Relaxed structures from a DFT study of these cases:
- an O vacancy with added 2 H near the interface of SiO2 on the polar faces of GaN
- an O vacancy near the interface of SiO2 on the polar faces of GaN

They can include metastable forms and reference structures, such as a clean host or a free molecule. Learned potentials proposed many of the starting structures, and made any amorphous part.

A periodic cell (Ga79H8N75O72Si33, charge +4), relaxed in HSE06:
267
Lattice="11.4786 0 0 -0.4415 11.4701 0 0.483 -0.349 25.1699" pbc="T T T"
N 8.501 7.237 0.513
N 2.343 8.877 0.483
N 4.647 11.15 0.622
N 9.437 4.216 0.722
N 3.274 5.763 0.744
N 5.449 8.054 0.711
N 6.294 4.915 0.771
N 0.172 6.505 0.758
N 1.939 0.485 0.892
N 10.369 1.221 0.932
N 7.253 1.96 0.919
N 1.066 3.497 0.882
N 10.759 9.595 0.857
N 7.771 10.395 0.866
N 4.166 2.752 0.992
Ga 4.122 9.391 1.231
Ga 8.065 5.464 1.262
Ga 1.934 7.087 1.288
Ga 10.303 7.765 1.255
Ga 7.247 8.586 1.32
Ga 6.809 0.151 1.393
Ga 3.775 0.915 1.358
Ga 9.032 2.465 1.446
Ga 11.176 4.765 1.383
Ga 5.049 6.239 1.381
Ga 1.074 10.118 1.352
Ga 0.617 1.735 1.52
Ga 5.937 3.218 1.538
Ga 2.821 4.025 1.452
Ga 9.505 10.923 1.504
N 4.154 9.354 3.246
N 8.127 5.526 3.27
N 5.052 6.289 3.337
N 1.965 7.077 3.28
N 10.317 7.807 3.263
N 7.256 8.57 3.286
N 1.086 10.1 3.322
N 6.818 0.155 3.368
N 3.745 0.922 3.357
N 9.02 2.467 3.412
N 2.836 4.008 3.398
N 11.216 4.752 3.353
N 9.483 10.878 3.438
N 0.65 1.71 3.451
N 5.94 3.221 3.461
Ga 3.282 5.802 3.947
Ga 0.187 6.555 3.897
Ga 8.571 7.293 3.921
Ga 5.483 8.086 3.906
Ga 2.417 8.844 3.934
Ga 10.802 9.571 3.945
Ga 1.981 0.412 3.966
Ga 10.356 1.2 4.023
Ga 7.262 1.931 4.014
Ga 4.158 2.709 3.995
Ga 1.071 3.504 4.004
Ga 9.442 4.269 3.957
Ga 6.387 5.027 3.97
Ga 7.702 10.347 3.961
Ga 4.613 11.114 3.956
N 1.982 0.416 5.949
N 9.458 4.266 5.929
N 6.392 5.027 5.944
N 3.305 5.791 5.92
N 0.211 6.555 5.902
N 8.585 7.307 5.905
N 5.51 8.087 5.902
N 2.432 8.851 5.929
N 10.82 9.588 5.921
N 7.718 10.352 5.939
N 4.63 11.121 5.947
N 10.373 1.189 5.992
N 7.264 1.943 5.977
N 4.173 2.719 5.966
N 1.088 3.49 5.961
Ga 3.745 0.928 6.538
Ga 9.035 2.475 6.529
Ga 5.946 3.242 6.544
Ga 2.854 4.01 6.532
Ga 11.23 4.763 6.503
Ga 5.071 6.307 6.52
Ga 1.985 7.061 6.498
Ga 10.346 7.818 6.51
Ga 7.274 8.577 6.545
Ga 4.202 9.343 6.546
Ga 1.091 10.112 6.536
Ga 9.489 10.853 6.534
Ga 6.844 0.152 6.553
Ga 0.673 1.7 6.555
Ga 8.15 5.538 6.559
N 6.866 0.155 8.544
N 3.756 0.935 8.524
N 9.044 2.463 8.488
N 5.951 3.252 8.542
N 2.857 4.014 8.509
N 11.238 4.751 8.475
N 8.159 5.536 8.549
N 5.088 6.31 8.504
N 2.022 7.064 8.496
N 10.351 7.822 8.494
N 7.291 8.584 8.54
N 9.515 10.843 8.518
N 0.704 1.704 8.566
N 4.224 9.348 8.572
N 1.101 10.122 8.555
Ga 10.369 1.181 9.041
Ga 0.218 6.544 8.963
Ga 7.29 1.959 9.08
Ga 4.165 2.733 9.096
Ga 1.096 3.527 9.112
Ga 9.48 4.232 9.109
Ga 6.387 5.049 9.138
Ga 3.354 5.766 9.103
Ga 2.436 8.857 9.053
Ga 4.65 11.166 9.11
Ga 2.025 0.42 9.151
Ga 8.601 7.316 9.166
Ga 5.561 8.048 9.165
Ga 10.82 9.571 9.155
Ga 7.764 10.355 9.164
N 0.294 6.55 10.896
N 10.402 1.179 10.979
N 7.263 1.969 11.079
N 4.16 2.756 11.06
N 9.478 4.199 11.067
N 3.352 5.772 11.103
N 2.465 8.856 11.143
N 4.642 11.171 11.117
N 1.067 3.532 11.151
N 6.338 5.061 11.162
N 8.598 7.312 11.183
N 5.568 8.057 11.203
N 10.867 9.494 11.191
N 7.824 10.384 11.163
N 2.055 0.429 11.286
Ga 2.028 7.037 11.325
Ga 0.656 1.71 11.427
Ga 5.936 3.252 11.444
Ga 4.258 9.364 11.424
Ga 6.907 0.175 11.636
Ga 11.201 4.845 11.622
Ga 10.411 7.642 11.643
Ga 9.062 2.414 11.694
Ga 8.14 5.479 11.699
Ga 9.626 10.895 11.729
Ga 3.855 1.037 11.836
Ga 2.857 4.014 11.822
Ga 1.125 10.084 11.761
Ga 7.324 8.629 11.878
Ga 5.036 6.305 11.952
O 10.713 5.993 13.084
H 2.861 3.916 13.347
O 10.813 -0.153 13.414
O 8.932 1.734 13.371
O 6.545 -0.157 13.478
O 8.206 5.256 13.478
O 4.608 1.419 13.566
H 5.75 0.429 13.704
O 7.157 8.955 13.693
O 1.159 9.837 13.73
O 4.754 6.346 13.76
H 0.361 10.379 13.974
Si 9.612 5.494 14.203
Si 9.759 0.731 14.313
Si 6.935 10.292 14.53
O 2.922 7.958 14.603
O 5.863 3.514 14.765
H 0.415 7.681 14.832
Si 4.78 2.288 14.948
O 10.059 4.11 14.87
Si 1.506 8.649 14.946
O 8.279 11.086 14.899
Si 3.807 6.603 15.034
O 2.716 5.395 15.236
O 9.56 6.724 15.247
O 10.528 1.557 15.462
O 3.364 2.811 15.46
O 0.861 3.436 15.663
O 5.92 10.247 15.814
Si 10.781 3.103 15.902
O 7.189 5.861 15.86
O 5.439 1.233 16.023
Si 2.349 3.977 15.958
Si 6.591 4.333 16.007
Si 8.384 6.887 16.335
O 1.52 9.467 16.314
O 4.564 6.849 16.471
O 8.132 8.5 16.512
O 7.734 3.353 16.576
Si 5.592 -0.178 16.749
O 10.509 9.755 16.763
O 5.413 4.491 17.11
O 10.162 3.281 17.403
Si 9.015 9.577 17.364
O 2.416 4.151 17.523
Si 0.453 9.513 17.547
O 3.811 10.769 17.478
O 8.175 10.967 17.483
Si 5.092 5.952 17.766
O 8.928 6.424 17.774
Si 8.617 3.224 17.936
O 0.488 8.086 18.298
O 6.272 0.004 18.383
O 0.833 10.738 18.533
O 8.257 1.812 18.647
O 6.441 6.424 18.567
Si 7.947 0.262 18.73
O 3.921 5.806 18.855
O 9.289 9.182 18.902
O 8.162 4.342 19.009
Si 2.622 4.837 18.952
Si 7.961 5.957 18.994
Si 4.141 11.173 19.035
O 1.328 5.729 19.309
O 4.045 1.148 19.397
Si 0.88 7.242 19.641
O 2.858 3.597 19.934
O 3.913 9.97 20.044
Si 1.066 -0.195 20.072
O 7.92 11.034 20.113
O 1.62 1.313 20.274
O 2.17 7.968 20.283
Si 9.26 10.091 20.258
Si 3.065 2.074 20.37
O 8.453 6.612 20.367
O 10.525 11.098 20.39
O 11.07 7.183 20.613
Si 2.733 9.29 21.005
O 1.523 10.362 21.048
Si 9.597 7.367 21.244
O 9.24 8.955 21.375
O 3.877 2.188 21.742
O 5.406 0.094 22.308
O 3.217 8.917 22.487
Si 4.845 1.498 22.834
O 9.558 6.766 22.75
O 5.722 8.993 23.421
O 4.975 4.544 23.501
O 11.067 4.669 23.547
O 6.042 2.284 23.584
O 9.854 2.265 23.633
O 2.373 5.047 23.594
O 1.143 7.66 23.568
O 8.397 4.435 23.673
O 6.972 6.593 23.683
O 7.833 -0.224 23.814
O 1.183 1.194 23.763
O 4.274 6.96 23.847
Si 2.317 8.697 23.849
Ga 5.647 10.738 23.77
O 9.954 10.677 23.843
O 8.338 8.664 23.86
O 1.689 10.204 23.919
O 3.767 0.994 23.997
Ga 6.637 4.042 23.979
Ga 0.818 5.905 23.963
Si 8.524 7.074 23.95
Ga 10.911 0.917 24.124
Si 9.836 3.802 24.062
Si 3.818 5.414 24.112
Si 5.745 7.597 24.11
Si 2.36 0.279 24.305
Si 8.49 10.197 24.265
H 1.562 3.092 25.03
H 11.195 9.372 25.012
H 7.712 1.579 25.064
H 4.74 2.425 25.147

A periodic cell (Ga79H8N75O72Si33, charge +2), relaxed in HSE06:
267
Lattice="11.4786 0 0 -0.4415 11.4701 0 0.483 -0.349 25.1699" pbc="T T T"
N 8.461 7.219 0.521
N 2.308 8.864 0.462
N 4.599 11.135 0.623
N 9.391 4.201 0.723
N 3.229 5.75 0.739
N 0.126 6.495 0.746
N 5.412 8.032 0.709
N 6.252 4.899 0.764
N 10.717 9.58 0.848
N 1.897 0.476 0.872
N 10.32 1.204 0.925
N 7.206 1.943 0.914
N 1.018 3.486 0.875
N 7.727 10.37 0.868
N 4.119 2.739 0.987
Ga 4.078 9.37 1.224
Ga 8.019 5.448 1.267
Ga 1.888 7.08 1.275
Ga 10.259 7.751 1.259
Ga 7.204 8.564 1.327
Ga 1.036 10.105 1.327
Ga 6.765 0.132 1.389
Ga 3.727 0.9 1.357
Ga 8.986 2.449 1.443
Ga 2.773 4.013 1.447
Ga 11.13 4.755 1.377
Ga 5.005 6.221 1.378
Ga 0.57 1.719 1.507
Ga 5.89 3.203 1.532
Ga 9.462 10.906 1.501
N 4.104 9.334 3.238
N 3.692 0.906 3.349
N 11.16 4.741 3.346
N 8.075 5.511 3.269
N 5.001 6.273 3.329
N 1.912 7.065 3.269
N 10.264 7.792 3.263
N 7.205 8.551 3.289
N 1.035 10.086 3.302
N 6.768 0.138 3.359
N 0.596 1.695 3.437
N 8.968 2.453 3.404
N 2.781 3.997 3.391
N 9.432 10.862 3.433
N 5.888 3.206 3.451
Ga 3.231 5.792 3.946
Ga 0.136 6.542 3.901
Ga 8.519 7.275 3.933
Ga 5.431 8.067 3.914
Ga 2.364 8.832 3.93
Ga 10.753 9.557 3.945
Ga 1.925 0.395 3.96
Ga 10.302 1.186 4.024
Ga 7.21 1.915 4.01
Ga 4.105 2.696 3.991
Ga 1.014 3.489 3.997
Ga 9.386 4.253 3.964
Ga 6.333 5.012 3.974
Ga 7.651 10.33 3.965
Ga 4.562 11.096 3.953
N 1.916 0.399 5.934
N 1.02 3.476 5.946
N 9.391 4.25 5.931
N 6.332 5.013 5.934
N 3.252 5.787 5.912
N 0.153 6.54 5.898
N 8.525 7.285 5.911
N 5.452 8.065 5.902
N 2.373 8.84 5.917
N 10.764 9.572 5.916
N 7.66 10.333 5.934
N 4.574 11.102 5.931
N 10.31 1.176 5.986
N 7.206 1.927 5.959
N 4.111 2.707 5.952
Ga 3.684 0.909 6.525
Ga 8.967 2.457 6.549
Ga 5.893 3.226 6.543
Ga 2.787 4.004 6.516
Ga 11.163 4.749 6.509
Ga 5.02 6.287 6.547
Ga 1.929 7.053 6.504
Ga 10.285 7.803 6.52
Ga 1.033 10.096 6.546
Ga 9.431 10.837 6.541
Ga 6.787 0.14 6.558
Ga 0.61 1.685 6.556
Ga 8.079 5.517 6.586
Ga 7.214 8.561 6.56
Ga 4.145 9.326 6.551
N 6.804 0.144 8.526
N 3.685 0.915 8.489
N 8.965 2.444 8.5
N 5.89 3.231 8.505
N 2.773 4.021 8.469
N 11.161 4.74 8.472
N 5.039 6.283 8.53
N 1.958 7.064 8.49
N 10.281 7.806 8.493
N 7.228 8.565 8.541
N 9.456 10.826 8.51
N 0.633 1.689 8.555
N 8.071 5.507 8.569
N 4.167 9.327 8.554
N 1.04 10.106 8.558
Ga 4.099 2.735 9.036
Ga 0.155 6.534 8.967
Ga 10.296 1.165 9.053
Ga 7.198 1.944 9.138
Ga 1.025 3.515 9.106
Ga 9.403 4.213 9.132
Ga 3.288 5.759 9.104
Ga 2.387 8.852 9.079
Ga 4.59 11.151 9.1
Ga 1.961 0.411 9.152
Ga 6.306 4.984 9.226
Ga 8.529 7.287 9.187
Ga 5.5 8.035 9.196
Ga 10.753 9.554 9.173
Ga 7.697 10.346 9.177
N 4.029 2.779 10.925
N 0.235 6.541 10.888
N 10.328 1.161 10.982
N 7.164 1.947 11.101
N 0.974 3.521 11.128
N 9.403 4.181 11.086
N 3.286 5.779 11.09
N 7.767 10.367 11.132
N 4.562 11.177 11.067
N 8.532 7.263 11.178
N 5.514 8.055 11.226
N 2.425 8.857 11.166
N 10.805 9.473 11.199
N 1.984 0.424 11.29
N 6.243 4.96 11.252
Ga 1.966 7.039 11.335
Ga 0.575 1.699 11.437
Ga 4.228 9.389 11.503
Ga 11.126 4.839 11.623
Ga 6.829 0.155 11.737
Ga 3.814 1.071 11.726
Ga 8.964 2.388 11.704
Ga 5.762 3.121 11.717
Ga 10.34 7.614 11.665
Ga 9.543 10.872 11.746
Ga 2.778 4.002 11.768
Ga 8.05 5.437 11.756
Ga 1.063 10.072 11.781
Ga 7.297 8.62 11.904
Ga 4.978 6.286 11.961
O 10.687 6.025 13.084
O 4.866 2.002 13.183
H 2.754 3.951 13.292
O 10.729 -0.162 13.419
O 8.879 1.75 13.392
O 6.002 11.041 13.384
O 8.219 5.261 13.534
O 7.4 8.857 13.709
O 1.076 9.792 13.743
O 4.707 6.378 13.764
H 0.277 10.329 13.992
Si 9.626 5.513 14.246
Si 9.674 0.72 14.34
Si 6.903 10.22 14.45
O 2.898 7.967 14.699
Si 4.918 2.376 14.799
O 6.007 3.595 14.832
O 10.144 4.139 14.887
H 0.402 7.652 14.903
O 8.191 11.104 14.935
Si 1.469 8.647 15.001
Si 3.796 6.602 15.07
H 3.497 10.665 15.054
O 2.692 5.403 15.236
O 3.462 2.863 15.303
O 9.605 6.731 15.303
O 10.5 1.56 15.45
O 5.375 1.123 15.694
O 0.927 3.351 15.675
O 5.872 10.061 15.697
Si 10.826 3.085 15.912
Si 2.413 3.94 15.914
O 7.276 5.844 15.965
Si 4.586 11.017 15.982
Si 6.697 4.315 16.122
O 1.425 9.514 16.336
Si 8.451 6.899 16.419
O 4.598 6.786 16.491
O 8.145 8.482 16.618
O 7.818 3.309 16.676
O 10.418 9.864 16.85
O 5.502 4.458 17.206
O 10.253 3.28 17.427
O 2.543 4.109 17.483
Si 8.928 9.624 17.482
O 4.082 10.803 17.492
Si 0.374 9.58 17.586
O 7.986 10.915 17.677
Si 5.155 5.93 17.807
O 9.015 6.42 17.848
Si 8.723 3.17 18.024
O 0.432 8.14 18.326
O 6.503 6.401 18.621
O 0.816 10.79 18.558
O 8.456 1.781 18.776
Si 2.66 4.835 18.908
O 3.969 5.797 18.882
Si 4.772 -0.207 19.03
Si 7.904 0.28 18.98
Si 8.03 5.934 19.043
O 9.319 9.19 18.994
O 6.318 0.224 19.128
O 8.262 4.327 19.069
O 1.37 5.768 19.187
O 3.904 1.133 19.3
Si 0.904 7.256 19.613
O 2.824 3.621 19.934
O 3.93 10.011 19.999
Si 1.114 -0.16 20.107
O 1.582 1.368 20.341
Si 3.058 2.077 20.317
O 2.183 7.998 20.252
O 8.066 11.062 20.32
O 8.496 6.596 20.428
Si 9.345 10.087 20.356
O 10.611 11.077 20.505
O 11.133 7.096 20.641
Si 2.793 9.329 20.944
O 1.592 10.405 21.065
Si 9.668 7.334 21.277
O 9.373 8.918 21.453
O 3.915 2.195 21.677
O 5.341 0.062 22.342
O 3.212 8.9 22.455
Si 4.814 1.496 22.809
O 9.589 6.738 22.799
O 5.705 8.975 23.434
O 4.932 4.514 23.512
O 9.792 2.244 23.643
O 6.023 2.265 23.573
O 11.053 4.621 23.562
O 2.334 5.045 23.59
O 1.115 7.655 23.554
O 8.365 4.426 23.672
O 6.952 6.572 23.678
O 7.79 -0.241 23.835
O 1.125 1.183 23.763
O 4.256 6.937 23.838
Si 2.297 8.695 23.797
Ga 5.604 10.72 23.776
Ga 0.773 5.902 23.947
O 8.305 8.639 23.86
O 1.678 10.204 23.899
O 9.911 10.653 23.854
O 3.702 1.049 23.972
Ga 6.603 4.018 23.969
Si 8.506 7.052 23.951
Ga 10.857 0.896 24.112
Si 9.797 3.782 24.065
Si 3.781 5.399 24.108
Si 5.723 7.575 24.107
Si 2.323 0.283 24.28
Si 8.445 10.172 24.266
H 1.512 3.084 25.022
H 11.145 9.352 25.002
H 7.665 1.561 25.059
H 4.682 2.407 25.141

A periodic cell (Ga79H8N75O72Si33, charge +2), relaxed in HSE06:
267
Lattice="11.4786 0 0 -0.4415 11.4701 0 0.483 -0.349 25.1699" pbc="T T T"
N 8.479 7.225 0.519
N 2.322 8.869 0.45
N 4.617 11.139 0.608
N 9.406 4.204 0.708
N 6.271 4.904 0.75
N 3.248 5.755 0.72
N 0.142 6.498 0.73
N 5.433 8.041 0.692
N 10.733 9.586 0.836
N 1.913 0.48 0.863
N 10.338 1.209 0.914
N 7.223 1.948 0.904
N 1.035 3.489 0.857
N 7.744 10.378 0.858
N 4.138 2.743 0.973
Ga 10.278 7.757 1.249
Ga 4.096 9.375 1.211
Ga 3.745 0.905 1.347
Ga 8.038 5.452 1.259
Ga 1.905 7.082 1.26
Ga 7.221 8.572 1.322
Ga 1.05 10.111 1.321
Ga 6.781 0.138 1.381
Ga 9.003 2.453 1.433
Ga 2.79 4.018 1.429
Ga 11.147 4.758 1.363
Ga 5.023 6.228 1.362
Ga 0.587 1.726 1.499
Ga 5.907 3.209 1.522
Ga 9.479 10.912 1.492
N 1.929 7.072 3.248
N 10.281 7.8 3.246
N 4.122 9.342 3.221
N 3.71 0.912 3.338
N 11.177 4.746 3.327
N 8.092 5.518 3.256
N 5.019 6.282 3.309
N 7.222 8.559 3.282
N 1.052 10.094 3.29
N 6.785 0.144 3.35
N 0.614 1.702 3.426
N 8.985 2.459 3.393
N 5.905 3.214 3.44
N 2.798 4.002 3.37
N 9.45 10.869 3.422
Ga 3.248 5.799 3.925
Ga 0.152 6.548 3.885
Ga 8.539 7.282 3.922
Ga 5.446 8.074 3.904
Ga 2.381 8.838 3.914
Ga 10.771 9.562 3.935
Ga 4.578 11.101 3.944
Ga 1.942 0.402 3.952
Ga 10.32 1.192 4.013
Ga 7.227 1.923 3.999
Ga 4.119 2.705 3.979
Ga 1.031 3.498 3.986
Ga 9.405 4.261 3.952
Ga 6.35 5.022 3.961
Ga 7.669 10.338 3.957
N 1.933 0.407 5.924
N 7.224 1.935 5.949
N 4.125 2.719 5.94
N 1.037 3.487 5.931
N 9.408 4.259 5.914
N 6.348 5.026 5.918
N 3.268 5.794 5.878
N 0.166 6.549 5.869
N 8.546 7.294 5.897
N 5.467 8.074 5.891
N 2.391 8.849 5.89
N 10.783 9.579 5.901
N 7.681 10.343 5.927
N 4.591 11.108 5.925
N 10.329 1.182 5.974
Ga 6.804 0.148 6.543
Ga 3.7 0.92 6.511
Ga 0.629 1.698 6.544
Ga 8.99 2.469 6.53
Ga 5.907 3.24 6.521
Ga 2.801 4.025 6.508
Ga 11.181 4.763 6.498
Ga 5.024 6.293 6.535
Ga 1.943 7.06 6.481
Ga 10.31 7.811 6.514
Ga 7.233 8.565 6.541
Ga 4.153 9.329 6.545
Ga 1.054 10.097 6.537
Ga 9.457 10.843 6.532
Ga 8.096 5.527 6.571
N 1.968 7.069 8.426
N 6.824 0.155 8.523
N 3.706 0.929 8.481
N 0.65 1.701 8.542
N 8.989 2.456 8.481
N 5.906 3.248 8.484
N 2.788 4.05 8.457
N 11.174 4.753 8.452
N 5.037 6.29 8.509
N 10.308 7.82 8.482
N 7.251 8.572 8.523
N 1.061 10.108 8.537
N 9.485 10.834 8.507
N 8.087 5.52 8.554
N 4.172 9.33 8.552
Ga 10.316 1.177 9.043
Ga 4.108 2.763 9.005
Ga 0.199 6.547 8.983
Ga 1.974 0.411 9.122
Ga 7.222 1.972 9.094
Ga 1.043 3.536 9.086
Ga 9.424 4.229 9.118
Ga 3.267 5.808 9.143
Ga 2.375 8.813 9.105
Ga 7.727 10.347 9.14
Ga 4.602 11.153 9.066
Ga 6.313 5.01 9.197
Ga 8.563 7.296 9.167
Ga 5.518 8.031 9.157
Ga 10.791 9.559 9.176
N 4.05 2.799 10.9
N 0.262 6.544 10.86
N 10.345 1.173 10.979
N 7.189 1.974 11.067
N 0.993 3.539 11.109
N 9.41 4.189 11.075
N 3.274 5.825 11.079
N 2.421 8.845 11.101
N 7.79 10.378 11.117
N 4.598 11.17 11.079
N 2.002 0.442 11.247
N 6.256 4.985 11.223
N 8.56 7.287 11.163
N 5.537 8.057 11.193
N 10.856 9.492 11.232
Ga 0.601 1.723 11.397
Ga 4.197 9.35 11.372
Ga 6.867 0.17 11.573
Ga 3.811 1.086 11.649
Ga 5.781 3.156 11.646
Ga 11.143 4.872 11.586
Ga 8.991 2.404 11.701
Ga 2.794 4.057 11.736
Ga 8.064 5.457 11.729
Ga 10.392 7.607 11.651
Ga 9.588 10.881 11.744
Ga 1.926 7.025 11.765
Ga 7.308 8.616 11.835
Ga 1.144 10.083 11.785
Ga 4.957 6.292 11.942
O 10.639 6.017 13.063
O 4.886 1.997 13.165
H 2.794 3.954 13.263
H 1.664 7.074 13.277
O 6.603 -0.175 13.423
O 10.713 -0.159 13.426
O 8.867 1.755 13.397
O 8.162 5.311 13.518
O 7.326 8.982 13.641
H 6.099 0.538 13.848
O 4.758 6.405 13.771
O 1.592 10.088 13.806
Si 9.581 5.533 14.222
H 0.765 10.451 14.176
Si 9.705 0.75 14.339
Si 6.968 10.258 14.52
Si 4.802 2.382 14.773
O 5.987 3.479 14.938
O 10.045 4.149 14.894
O 3.157 8.114 14.921
O 8.214 11.15 15.017
Si 3.907 6.654 15.116
Si 2.563 9.572 15.208
O 3.384 2.91 15.283
O 2.76 5.495 15.281
O 9.585 6.747 15.291
O 10.552 1.603 15.423
O 5.083 0.942 15.482
O 0.892 3.509 15.648
O 5.791 10.083 15.61
Si 10.814 3.141 15.894
Si 2.392 4.044 15.91
O 7.335 5.727 16.027
Si 4.41 10.87 15.994
Si 6.713 4.217 16.203
O 1.412 9.607 16.306
Si 8.47 6.849 16.447
O 4.745 6.742 16.532
O 8.121 8.436 16.645
O 7.815 3.178 16.735
O 10.404 9.83 16.856
O 5.541 4.389 17.303
O 10.275 3.281 17.426
O 2.557 4.116 17.484
Si 8.93 9.573 17.508
Si 0.382 9.584 17.558
O 4.103 10.785 17.554
O 7.962 10.852 17.705
Si 5.217 5.884 17.865
O 9.064 6.398 17.873
Si 8.769 3.115 18.056
O 0.487 8.151 18.301
O 0.795 10.799 18.547
O 6.561 6.355 18.679
O 8.554 1.722 18.819
Si 2.678 4.836 18.913
O 4.001 5.782 18.908
Si 7.932 0.246 19.012
O 9.336 9.152 19.017
Si 4.803 -0.192 19.092
O 6.342 0.262 19.146
O 8.31 4.284 19.086
Si 8.093 5.893 19.075
O 1.395 5.777 19.178
O 3.914 1.136 19.315
Si 0.945 7.271 19.598
O 2.818 3.617 19.933
O 3.975 10.019 20.041
Si 1.114 -0.167 20.101
O 2.232 8 20.235
O 1.584 1.36 20.342
Si 3.055 2.078 20.33
O 8.065 11.005 20.348
Si 9.364 10.056 20.376
O 8.567 6.549 20.458
O 10.614 11.067 20.511
O 11.184 7.114 20.638
Si 2.814 9.328 20.955
O 1.605 10.395 21.042
Si 9.725 7.316 21.298
O 9.409 8.895 21.473
O 3.918 2.2 21.683
O 5.363 0.073 22.328
O 3.225 8.905 22.464
Si 4.829 1.501 22.808
O 9.642 6.736 22.823
O 5.732 8.98 23.409
O 4.954 4.52 23.491
O 11.081 4.607 23.548
O 1.126 7.658 23.543
O 9.806 2.243 23.629
O 6.037 2.271 23.568
O 2.356 5.058 23.567
O 1.144 1.189 23.749
O 8.386 4.426 23.652
O 6.982 6.579 23.665
O 7.809 -0.238 23.82
O 4.285 6.942 23.822
Si 2.302 8.7 23.801
Ga 5.623 10.723 23.765
O 9.928 10.659 23.84
Ga 0.79 5.901 23.936
O 8.329 8.644 23.853
O 1.68 10.208 23.888
O 3.721 1.041 23.966
Ga 6.623 4.027 23.96
Si 8.534 7.058 23.953
Ga 10.876 0.901 24.104
Si 9.816 3.781 24.051
Si 3.803 5.407 24.09
Si 5.75 7.582 24.091
Si 2.336 0.286 24.274
Si 8.464 10.178 24.258
H 7.681 1.566 25.049
H 1.526 3.084 25.005
H 11.161 9.359 24.991
H 4.707 2.411 25.129
